Calculations on a pair made of Ca substituting for Ga and Al substituting for Ga in wurtzite gallium nitride [P6₃mc, No. 186] (charge 0, spin 1/2, about C1 symmetry, nucleus: Ga with 4 N at 1.93 to 1.96 Å, 1.96 Å from the atom with the most spin) with PBEsol on HSE06 geometries (remark: the isotropic part lacks core polarization) yield an isotropic ⁶⁹Ga hyperfine coupling a of -55.1 MHz and an axial ⁶⁹Ga hyperfine coupling b (A∥ = a + 2b) of 2.34 MHz.